We ran DFT-r2SCAN on GdSiBO5 (P21/c) and found that its heat of formation is -3.20 eV atom⁻¹.
We ran DFT-r2SCAN on the eta-W3Ni3C (3 1 1) surface (spin polarization neglected) and found that its surface formation energy is 3.04 J m⁻².
We ran DFT-r2SCAN on the B20 manganese monogermanide (2 0 1) surface and found that its surface formation energy is 1.04 J m⁻².
We ran r²SCAN+rVV10 on Hf3Ti3Os8Sn2 (Pm-3m) and found that its atomic volume is 15.9 A^3/atom.